Computed values

## SnF$_4$ (001), reaction Sn* + 4 F* + SiI4(g) → Sn vacancy + SnF3I(g) + SiFI3(g) at a top Sn atom (originally bonded to 6 F), 1.65 nm^2 surface supercell
rev-vdW-DF2//r2SCAN+rVV10 results
remark: r2SCAN+rVV10 missed its lab check on which materials etch
overall reaction energy per atom removed: 2.02 eV

## amorphous mixed oxide of indium, gallium and zinc in the atomic proportions 2:1:1, In atom (bonded to 6 O; 3.86 Å from the defect) at an O vacancy holding two H (charge +2; as one H on metal and a hydroxyl; the missing O was bonded to 1 In, 1 Ga and 1 Zn; nearest metals Ga at 1.8 Å, Zn at 2.1 Å, In at 2.1 Å, Ga at 3.0 Å and Zn at 3.6 Å)
DFT (r2SCAN) results
remark: not checked against measurements; a learned potential made the glass; includes a lasting rearrangement of the glass; without the cell's charged background, about 0.2 eV higher per unit of positive charge; with the core hole its sign may differ
initial-state In 1s binding-energy shift (relative to its element's mean in the defect-free film): 0.06 eV
initial-state In 1s binding-energy shift (relative to the same atom without the defect): 0.02 eV

## bare RuAl(110), C atom (in C4H10AlO; bonded to H, O and 2 C) of reacted AlMe2(OiPr) (split into C4H10AlO (on Al and Ru) and CH3 (on Ru)), coverage 1.00 per nm²
r2SCAN ΔSCF on r2SCAN+rVV10 geometries results
remark: its lab check passed, but had no case like this; other products may be lower
core-level C 1s binding energy (from the Fermi level, calibrated to one measured line): 286.65 eV

## cyclo[CCH$_2$CH$_2$CH(O)CHCH$_2$CH$_2$CH]_ad + O_ad → cyclo[CCH(O)CH$_2$CH$_2$CCHCH$_2$CH$_2$]_ad + OH_ad on the (211) surface of Rh
rev-vdW-DF2 results
C-H distance in the transition state (breaking bond): 1.44 Å
H-O distance in the transition state (forming bond): 1.40 Å
magnitude of the transition state's imaginary frequency (rigid slab): 1471 cm-1
net Bader charge on the adsorbate in the transition state: -1.28 e
zero-point correction to the forward barrier: -0.13 eV

## aqueous [Sc(H3SiO4)(H2O)5]²⁺, octahedral, singlet, ligand bound by 1 O, protonated at O ×3; ligand, in any protonation state: silicate
B3LYP-D4/C-PCM with no outer waters results
bond length from Sc to the ligand's O: 1.937 Å
shortest bond length from Sc to water: 2.157 Å
longest bond length from Sc to water: 2.200 Å

## bare TiN(100), H2O adsorbed on a full inhibitor layer of acetic acid (bound by AcOH → C2H3O2* + ½ H2; 5.6 per nm²), 1.78 nm² cell
r2SCAN+rVV10 results
change in the cell's dipole moment on adsorption (positive if its positive end points outward): -0.25 e Å
change in work function on adsorption: 0.25 eV
zero-point correction to the adsorption energy: 0.09 eV
harmonic entropy of adsorption (250 °C, 1 bar): -138 J/(mol K)

## reaction Ru(Me-amd)2(CO)2* + H* → Ru(Me-amd)(CO)2* + HMe-amd* on Ru(0001), HMe-amd: N,N'-dimethylacetamidine, Me-amd: N,N'-dimethylacetamidinate
rev-vdW-DF2 results
remark: this method puts whole depositions too far uphill
reaction energy (each species adsorbed separately): -1.40 eV

## 2,2,6,6-tetramethyl-3,5-heptanedione (enol) adsorbed on bare Cu(111), 0.67 intact molecules per nm²
r2SCAN+rVV10 results
net Bader charge on the adsorbate: -0.08 e
work function change on adsorption: -1.08 eV